With MACE-MPA-0 (machine-learned potential), we obtain for hexagonal lanthanum oxide (P-3m1) an E_f of -3.60 eV/atom. When it is measured, the formation enthalpy is -1793.7 kJ/mol (A-type, 298 K).